r²SCAN gives the (10-11) surface of K3Sb (P63/mmc) a surface energy γ of 0.25 J m⁻². r²SCAN predicts that cubic TiFeCoGe (F-43m) has a maximum local moment m_max of 1.45 Bohr magnetons, a net magnetization of 0.00 T, a spin polarization ratio at the Fermi energy (absolute value) of 0.00 % and a FM stabilisation energy against the most favourable competing order of -64 meV per magnetic atom. r²SCAN gives the monoclinic Ba2NdRuO6 (31-1) surface (C2/m) a surface energy γ of 1.09 J m⁻². HSE06 predicts that cubic MnHfF6 (Fm-3m) has a computed VBM–CBM gap of 5.82 eV. r²SCAN gives triclinic Li3BP2O8 (P-1) a bulk modulus of 71 GPa. r²SCAN+rVV10 predicts that the (010) surface of ScO(OH) (Pmn21) has an IP of 5.59 eV. r²SCAN+U predicts that triclinic Li8Mn5O10 (P1) has a bulk modulus of 93 GPa. HSEsol gives cubic Cu5FeO8 (F-43m) a computed VBM–CBM gap of 0.74 eV. r²SCAN predicts that BaInPb (P63/mmc) has a magnetic moment of 0.00 μB per atom. PBEsol+DMFT at 600 K, paramagnetic predicts that cubic TiMo3N4 (Pm-3m) has a DMFT spectral gap in the paramagnetic state of 0.0 eV. HSE06 predicts that tetragonal KNaLaNbO5 (P4/nmm) has a computed min. direct gap of 5.12 eV. r²SCAN gives the monoclinic TlCu3S2 (001) surface (C2/m) an IP of 3.49 eV.